amorphous InGaZnO4, Zn atom (bonded to 4 O; 3.50 Å from the defect) at an O vacancy (charge +2; the missing O was bonded to 3 In and 1 Zn; nearest metals In at 2.1 Å, Zn at 2.2 Å, In at 2.4 Å, In at 2.9 Å and Ga at 3.0 Å) by r2SCAN (remark: such values missed their lab check; a learned potential made the glass) -> ⁶⁷Zn quadrupolar coupling constant C_Q 12.0 MHz, quadrupolar asymmetry parameter η_Q 0.77